Relaxed structures from a DFT study of Si on Ga's site at the Ga core of the 30° Shockley partial in GaP (F-43m)

They can include metastable forms and reference structures, such as a clean host or a free molecule. Learned potentials proposed many of the starting structures, and made any amorphous part.

The defect in the perfect supercell (Ga287P288Si, charge -1), relaxed in r2SCAN:
576
Lattice="20.0321 -18.8864 0 20.0321 18.8864 0 0 0 15.4207" pbc="T T T"
Ga 22.257 -15.739 0
P 22.258 -13.378 0.002
Ga 17.804 -12.594 -0.001
Ga 24.484 -12.591 0.004
P 17.805 -10.233 0.001
P 24.486 -10.229 0.005
Ga 20.031 -9.445 0.003
Ga 26.711 -9.444 0.009
P 13.353 -7.085 0
P 20.033 -7.084 0.005
P 26.722 -7.083 0.001
Ga 15.579 -6.299 0.002
Ga 22.258 -6.297 0.006
Ga 28.941 -6.284 0.023
P 8.902 -3.937 -0.001
P 15.579 -3.937 0.004
P 22.256 -3.937 0.005
P 28.925 -3.934 0.003
P 35.614 -3.935 0
Ga 11.127 -3.151 0.001
Ga 17.805 -3.15 0.005
Ga 31.148 -3.172 0.013
Ga 24.48 -3.148 0.005
P 11.128 -0.79 0.003
P 17.805 -0.789 0.005
P 24.481 -0.788 0.002
Ga 6.676 -0.002 0
Ga 13.354 -0.004 0.004
Ga 20.031 -0.003 0.004
Ga 26.704 -0.001 -0.001
P 6.676 2.36 0.003
P 13.355 2.358 0.005
P 20.031 2.358 0.003
Ga 8.902 3.144 0.004
Ga 15.58 3.143 0.006
Ga 22.257 3.145 0.001
P 8.902 5.507 0.008
P 15.581 5.506 0.006
P 22.257 5.506 -0.001
Ga 11.129 6.282 0.007
Ga 17.808 6.29 0.001
P 11.127 8.647 0.012
P 17.807 8.651 0
Ga 18.918 -15.74 1.925
P 18.918 -13.379 1.927
P 25.595 -13.38 1.932
Ga 14.465 -12.595 1.924
Ga 21.144 -12.592 1.929
P 14.466 -10.233 1.926
P 21.145 -10.231 1.931
P 27.82 -10.234 1.936
Ga 16.692 -9.446 1.928
Ga 23.371 -9.444 1.933
P 10.014 -7.085 1.925
P 16.693 -7.085 1.93
P 23.375 -7.083 1.933
P 30.041 -7.09 1.939
Ga 12.24 -6.299 1.927
Ga 18.918 -6.297 1.932
Ga 25.601 -6.296 1.932
Ga 32.249 -6.285 1.926
P 5.563 -3.937 1.924
P 12.24 -3.938 1.929
P 18.918 -3.937 1.933
P 25.594 -3.937 1.932
P 32.275 -3.935 1.931
Ga 7.789 -3.151 1.926
Ga 14.466 -3.151 1.931
Ga 21.143 -3.15 1.933
Ga 27.814 -3.146 1.936
Ga 34.502 -3.146 1.929
P 1.11 -0.79 1.923
P 7.789 -0.789 1.928
P 14.467 -0.79 1.932
P 21.143 -0.789 1.932
P 27.819 -0.789 1.925
P 34.498 -0.789 1.923
Ga 3.337 -0.003 1.925
Ga 10.015 -0.003 1.93
Ga 16.692 -0.002 1.933
Ga 23.368 -0.002 1.93
Ga 30.048 -0.015 1.918
Ga 36.725 -0.001 1.923
P 30.048 2.348 1.918
P 3.337 2.359 1.927
P 10.015 2.359 1.932
P 16.692 2.359 1.933
P 23.369 2.359 1.928
P 36.724 2.359 1.923
Ga 5.563 3.145 1.93
Ga 12.242 3.143 1.933
Ga 18.919 3.145 1.931
Ga 25.594 3.146 1.925
Ga 32.271 3.142 1.921
P 12.242 5.505 1.934
P 18.918 5.506 1.93
P 25.595 5.506 1.924
P 32.272 5.503 1.922
Ga 7.788 6.291 1.935
Ga 14.465 6.297 1.928
Ga 21.144 6.293 1.927
Ga 27.821 6.292 1.922
P 14.461 8.666 1.923
P 21.143 8.653 1.925
P 27.821 8.653 1.923
Ga 10.011 9.434 1.939
Ga 16.692 9.438 1.924
Ga 23.369 9.44 1.924
Ga 30.046 9.44 1.924
P 16.67 11.799 1.913
P 23.367 11.802 1.923
Ga 18.907 12.588 1.915
Ga 25.594 12.588 1.923
P 18.916 14.948 1.922
Ga 21.144 15.735 1.923
P 37.837 -0.789 3.85
P 33.385 2.358 3.85
Ga 28.935 3.14 3.848
P 28.935 5.502 3.848
Ga 31.159 6.292 3.85
P 13.351 11.8 3.841
P 20.02 11.802 3.845
Ga 22.25 12.588 3.847
P 20.03 -16.527 3.853
Ga 22.256 -15.74 3.855
P 15.579 -13.38 3.852
P 22.256 -13.379 3.857
Ga 17.805 -12.592 3.854
Ga 24.482 -12.593 3.86
P 11.128 -10.234 3.851
P 17.806 -10.232 3.856
P 24.483 -10.232 3.861
Ga 13.353 -9.446 3.853
Ga 20.031 -9.444 3.858
Ga 26.707 -9.446 3.864
P 13.354 -7.085 3.855
P 20.033 -7.084 3.86
P 26.708 -7.085 3.863
Ga 8.901 -6.299 3.853
Ga 15.58 -6.298 3.858
Ga 22.258 -6.298 3.86
Ga 28.929 -6.295 3.867
P 8.901 -3.938 3.854
P 15.58 -3.937 3.859
P 22.256 -3.937 3.86
P 28.933 -3.937 3.858
P 35.612 -3.938 3.852
Ga 4.449 -3.151 3.851
Ga 11.127 -3.151 3.856
Ga 17.805 -3.15 3.861
Ga 24.48 -3.15 3.86
Ga 31.155 -3.147 3.86
P 4.449 -0.79 3.853
P 11.128 -0.789 3.858
P 17.805 -0.788 3.861
P 24.482 -0.79 3.857
P 31.16 -0.79 3.85
Ga -0.001 -0.002 3.851
Ga 6.675 -0.003 3.855
Ga 13.354 -0.003 3.859
Ga 20.031 -0.002 3.86
Ga 26.706 -0.001 3.854
Ga 33.385 -0.001 3.851
P 6.676 2.358 3.858
P 13.354 2.358 3.86
P 20.031 2.359 3.859
P 26.708 2.358 3.852
Ga 8.901 3.143 3.86
Ga 15.579 3.149 3.86
Ga 22.256 3.146 3.857
Ga 35.611 3.146 3.851
P 8.901 5.505 3.862
P 15.577 5.512 3.857
P 22.256 5.507 3.854
Ga 11.127 6.289 3.861
Ga 17.805 6.294 3.856
Ga 24.482 6.293 3.852
P 11.127 8.651 3.862
P 17.801 8.656 3.853
P 24.481 8.654 3.851
Ga 13.35 9.439 3.858
Ga 20.028 9.441 3.851
Ga 26.707 9.44 3.85
P 26.707 11.801 3.851
Ga 15.576 12.59 3.85
P 22.255 14.949 3.85
Ga 17.807 15.738 3.85
Ga 18.918 -15.74 5.78
P 18.918 -13.379 5.782
P 25.595 -13.38 5.787
Ga 14.466 -12.592 5.78
Ga 21.143 -12.592 5.785
P 14.467 -10.232 5.781
P 21.144 -10.231 5.787
P 27.821 -10.234 5.79
Ga 16.693 -9.445 5.784
Ga 23.37 -9.445 5.788
P 10.014 -7.085 5.78
P 16.694 -7.084 5.786
P 23.37 -7.084 5.789
P 30.049 -7.087 5.787
Ga 12.24 -6.299 5.782
Ga 18.921 -6.298 5.788
Ga 25.593 -6.296 5.79
Ga 32.27 -6.296 5.783
P 5.562 -3.938 5.779
P 12.24 -3.937 5.784
P 18.918 -3.937 5.788
P 25.595 -3.937 5.787
P 32.276 -3.937 5.78
Ga 7.788 -3.151 5.781
Ga 14.467 -3.151 5.786
Ga 21.144 -3.15 5.788
Ga 27.818 -3.147 5.784
Ga 34.5 -3.147 5.778
P 1.111 -0.789 5.779
P 7.788 -0.79 5.783
P 14.467 -0.789 5.787
P 21.144 -0.79 5.787
P 27.82 -0.788 5.781
P 34.499 -0.788 5.777
Ga 3.337 -0.002 5.781
Ga 10.014 -0.004 5.785
Ga 16.692 0.001 5.788
Ga 23.369 -0.002 5.785
Ga 30.044 -0.001 5.778
Ga 36.725 -0.001 5.777
P 3.337 2.359 5.783
P 10.015 2.358 5.787
P 16.691 2.363 5.789
P 23.37 2.358 5.783
P 30.047 2.358 5.777
P 36.724 2.36 5.778
Ga 5.563 3.145 5.785
Ga 12.241 3.144 5.787
Ga 18.918 3.147 5.786
Ga 25.595 3.146 5.78
Ga 32.272 3.146 5.778
P 12.241 5.506 5.788
P 18.916 5.508 5.784
P 25.595 5.506 5.779
P 32.273 5.506 5.778
Ga 7.788 6.292 5.789
Ga 14.466 6.295 5.788
Ga 21.143 6.294 5.782
Ga 27.822 6.291 5.777
P 14.464 8.658 5.787
P 21.141 8.655 5.779
P 27.821 8.652 5.777
Ga 10.013 9.438 5.788
Ga 16.691 9.442 5.782
Ga 23.367 9.441 5.778
Ga 30.046 9.44 5.779
P 16.687 11.802 5.779
P 23.364 11.802 5.776
Ga 18.915 12.589 5.777
Ga 25.591 12.587 5.777
P 18.917 14.95 5.777
Ga 21.144 15.736 5.778
P 20.031 -16.527 7.708
Ga 22.257 -15.74 7.71
P 15.579 -13.379 7.707
P 22.257 -13.379 7.713
Ga 17.805 -12.592 7.71
Ga 24.482 -12.593 7.714
P 11.127 -10.233 7.707
P 17.807 -10.231 7.712
P 24.484 -10.232 7.716
Ga 13.353 -9.446 7.709
Ga 20.033 -9.444 7.715
Ga 26.708 -9.446 7.715
P 13.354 -7.085 7.711
P 20.036 -7.084 7.717
P 26.71 -7.085 7.717
Ga 8.9 -6.299 7.707
Ga 15.579 -6.298 7.713
Ga 22.263 -6.297 7.719
Ga 28.93 -6.295 7.708
P 8.901 -3.937 7.709
P 15.58 -3.937 7.714
P 22.258 -3.937 7.716
P 28.934 -3.936 7.711
P 35.613 -3.936 7.704
Ga 4.45 -3.151 7.707
Ga 11.127 -3.151 7.711
Ga 17.805 -3.15 7.715
Ga 24.481 -3.149 7.715
Ga 31.155 -3.146 7.701
P 4.45 -0.789 7.708
P 11.128 -0.789 7.713
P 17.805 -0.789 7.715
P 24.483 -0.789 7.713
P 31.16 -0.789 7.705
P 37.837 -0.788 7.704
Ga 0 -0.001 7.706
Ga 6.676 -0.003 7.711
Ga 13.354 -0.003 7.714
Ga 20.031 -0.002 7.714
Ga 26.707 0 7.709
Ga 33.385 0 7.703
P 6.676 2.359 7.713
P 13.354 2.359 7.715
P 20.031 2.359 7.712
P 26.708 2.359 7.708
P 33.385 2.359 7.705
Ga 8.902 3.144 7.714
Ga 22.257 3.146 7.71
Ga 28.934 3.144 7.707
Ga 35.611 3.147 7.706
Ga 15.578 3.151 7.717
P 8.902 5.506 7.716
P 15.576 5.516 7.719
P 22.257 5.507 7.708
P 28.934 5.505 7.705
Ga 11.128 6.29 7.715
Ga 17.805 6.295 7.713
Ga 24.482 6.294 7.706
Ga 31.159 6.292 7.706
P 11.13 8.653 7.714
P 17.803 8.657 7.711
P 24.481 8.654 7.705
Ga 13.352 9.443 7.715
Ga 20.03 9.442 7.708
Ga 26.707 9.44 7.705
P 13.354 11.804 7.725
P 20.025 11.803 7.707
P 26.706 11.801 7.705
Ga 15.58 12.592 7.707
Ga 22.253 12.588 7.705
P 22.256 14.949 7.705
Ga 17.808 15.739 7.704
Ga 18.918 -15.739 9.636
P 18.919 -13.379 9.638
P 25.596 -13.379 9.642
Ga 14.465 -12.594 9.635
Ga 21.145 -12.591 9.64
P 14.466 -10.233 9.637
P 21.147 -10.23 9.643
P 27.822 -10.232 9.644
Ga 16.692 -9.446 9.639
Ga 23.374 -9.444 9.644
P 10.014 -7.085 9.635
P 16.694 -7.085 9.641
P 23.381 -7.083 9.649
P 30.046 -7.088 9.637
Ga 12.24 -6.299 9.637
Ga 18.919 -6.298 9.643
Ga 25.608 -6.295 9.65
Ga 32.253 -6.281 9.641
P 5.563 -3.937 9.634
P 12.24 -3.937 9.639
P 18.918 -3.937 9.643
P 25.595 -3.936 9.644
P 32.276 -3.931 9.629
Ga 7.789 -3.151 9.637
Ga 14.466 -3.151 9.641
Ga 21.144 -3.15 9.643
Ga 27.816 -3.145 9.632
Ga 34.503 -3.144 9.627
P 1.111 -0.789 9.634
P 7.789 -0.789 9.639
P 14.467 -0.789 9.642
P 21.144 -0.789 9.641
P 27.821 -0.788 9.637
P 34.499 -0.788 9.631
Ga 3.337 -0.002 9.636
Ga 10.015 -0.002 9.641
Ga 16.693 -0.002 9.642
Ga 23.369 -0.001 9.639
Ga 30.047 -0.008 9.636
Ga 36.726 0 9.631
P 3.337 2.36 9.638
P 10.016 2.36 9.643
P 16.693 2.36 9.642
P 23.369 2.359 9.638
P 30.047 2.353 9.634
P 36.724 2.36 9.633
Ga 5.563 3.146 9.64
Ga 12.243 3.144 9.643
Ga 18.919 3.145 9.64
Ga 25.595 3.146 9.635
Ga 32.271 3.144 9.633
P 12.243 5.508 9.643
P 18.919 5.507 9.638
P 25.595 5.507 9.634
P 32.272 5.504 9.634
Ga 7.789 6.292 9.643
Ga 14.464 6.303 9.65
Ga 21.145 6.293 9.636
Ga 27.821 6.292 9.633
P 21.144 8.654 9.634
P 27.82 8.653 9.633
Ga 10.013 9.436 9.637
Ga 16.695 9.442 9.64
Ga 23.37 9.441 9.633
Ga 30.046 9.44 9.634
P 16.68 11.803 9.642
P 23.368 11.802 9.632
Ga 18.914 12.59 9.636
Ga 25.594 12.588 9.633
P 18.919 14.95 9.631
Ga 21.146 15.736 9.633
P 14.462 8.675 9.653
Ga 31.149 -3.161 11.544
P 20.031 -16.527 11.563
Ga 22.258 -15.739 11.566
P 15.578 -13.382 11.563
P 22.259 -13.377 11.568
Ga 17.804 -12.594 11.565
Ga 24.486 -12.59 11.57
P 11.127 -10.234 11.562
P 17.806 -10.233 11.567
P 24.489 -10.228 11.573
Ga 13.353 -9.446 11.564
Ga 20.032 -9.445 11.569
Ga 26.715 -9.443 11.572
P 13.353 -7.085 11.566
P 20.034 -7.084 11.571
P 26.731 -7.082 11.585
Ga 8.901 -6.299 11.563
Ga 15.579 -6.298 11.568
Ga 22.259 -6.297 11.572
Ga 28.952 -6.281 11.555
P 8.902 -3.937 11.565
P 15.58 -3.937 11.569
P 22.257 -3.937 11.571
P 28.928 -3.93 11.566
P 35.618 -3.934 11.555
Ga 11.127 -3.151 11.566
Ga 17.805 -3.15 11.57
Ga 4.451 -3.15 11.562
Ga 24.48 -3.148 11.57
P 4.451 -0.788 11.564
P 11.128 -0.79 11.568
P 17.805 -0.789 11.57
P 24.481 -0.789 11.567
P 31.163 -0.802 11.567
P 37.837 -0.788 11.559
Ga 0 -0.001 11.562
Ga 6.677 -0.002 11.566
Ga 13.354 -0.004 11.569
Ga 20.031 -0.002 11.569
Ga 26.705 -0.001 11.563
Ga 33.384 -0.005 11.557
P 6.677 2.36 11.568
P 13.355 2.358 11.57
P 20.031 2.358 11.568
P 26.707 2.359 11.563
P 33.383 2.354 11.56
Ga 8.903 3.145 11.57
Ga 15.581 3.144 11.569
Ga 22.257 3.146 11.566
Ga 28.933 3.143 11.56
Ga 35.609 3.143 11.561
P 8.903 5.508 11.572
P 15.582 5.507 11.569
P 22.257 5.506 11.563
P 28.933 5.504 11.56
Ga 11.129 6.284 11.571
Ga 17.809 6.291 11.567
Ga 24.483 6.293 11.562
Ga 31.159 6.292 11.561
P 11.127 8.651 11.566
P 17.809 8.653 11.564
P 24.482 8.654 11.561
Ga 13.344 9.431 11.591
Ga 20.035 9.44 11.562
Ga 26.708 9.44 11.56
P 13.325 11.83 11.628
P 20.032 11.801 11.559
P 26.707 11.801 11.561
Ga 15.594 12.601 11.577
Ga 22.258 12.589 11.559
P 22.257 14.95 11.561
Ga 17.816 15.74 11.559
Ga 18.914 -15.745 13.491
P 18.916 -13.383 13.493
P 25.604 -13.37 13.498
Ga 14.465 -12.594 13.49
Ga 21.143 -12.594 13.495
P 14.466 -10.233 13.492
P 21.145 -10.232 13.497
P 27.838 -10.211 13.502
Ga 16.692 -9.446 13.494
Ga 23.371 -9.444 13.499
P 10.014 -7.085 13.491
P 16.693 -7.085 13.496
P 23.374 -7.084 13.5
P 30.118 -7.057 13.504
Ga 12.24 -6.299 13.493
Ga 18.919 -6.298 13.498
Ga 25.597 -6.294 13.501
Si 32.273 -6.298 13.493
P 32.269 -4.013 13.485
P 5.563 -3.937 13.49
P 12.24 -3.938 13.494
P 18.918 -3.937 13.498
P 25.593 -3.936 13.498
Ga 7.789 -3.151 13.492
Ga 14.467 -3.151 13.496
Ga 34.517 -3.172 13.486
Ga 21.143 -3.15 13.498
Ga 27.813 -3.144 13.495
P 1.113 -0.787 13.489
P 7.789 -0.789 13.494
P 14.467 -0.79 13.497
P 21.143 -0.789 13.497
P 27.818 -0.788 13.491
P 34.484 -0.811 13.485
Ga 3.34 0.001 13.491
Ga 10.015 -0.004 13.496
Ga 16.693 -0.003 13.498
Ga 23.368 -0.001 13.495
Ga 30.043 -0.006 13.488
Ga 36.717 -0.014 13.486
P 36.718 2.349 13.488
P 3.341 2.363 13.493
P 10.015 2.358 13.498
P 16.693 2.359 13.498
P 23.369 2.359 13.493
P 30.047 2.354 13.488
Ga 12.242 3.141 13.498
Ga 18.92 3.144 13.496
Ga 25.594 3.146 13.49
Ga 32.271 3.143 13.488
Ga 5.568 3.152 13.495
P 12.242 5.504 13.499
P 18.92 5.505 13.494
P 25.594 5.506 13.489
P 32.272 5.504 13.489
Ga 7.8 6.304 13.5
Ga 14.469 6.282 13.498
Ga 21.146 6.292 13.492
Ga 27.82 6.292 13.488
P 14.474 8.647 13.498
P 21.145 8.653 13.49
P 27.82 8.653 13.488
Ga 10.043 9.431 13.5
Ga 16.702 9.434 13.492
Ga 23.37 9.44 13.489
Ga 30.046 9.44 13.489
P 16.701 11.797 13.489
P 23.368 11.801 13.488
Ga 18.929 12.591 13.487
Ga 25.595 12.588 13.489
P 18.92 14.95 13.487
Ga 21.148 15.738 13.488
P 20.03 -16.527 15.418
P 15.578 -13.383 15.417
P 11.127 -10.234 15.417
Ga 13.353 -9.447 15.419
Ga 8.901 -6.299 15.418
Ga 4.451 -3.15 15.417
P 4.45 -0.789 15.419
P 31.164 -0.811 15.404
P 37.835 -0.789 15.415
Ga -0.001 -0.001 15.416
Ga 33.384 -0.008 15.415
P 26.707 2.359 15.418
P 33.384 2.352 15.414
Ga 28.933 3.143 15.415
Ga 35.609 3.142 15.416
P 28.934 5.504 15.415
Ga 24.482 6.293 15.418
Ga 31.159 6.292 15.416
P 24.482 8.654 15.417
Ga 13.345 9.424 15.408
Ga 20.034 9.439 15.418
Ga 26.708 9.44 15.416
P 13.316 11.82 15.359
P 20.03 11.8 15.416
P 26.707 11.801 15.417
Ga 15.585 12.601 15.394
Ga 22.257 12.588 15.416
P 22.256 14.949 15.416
Ga 17.813 15.739 15.415
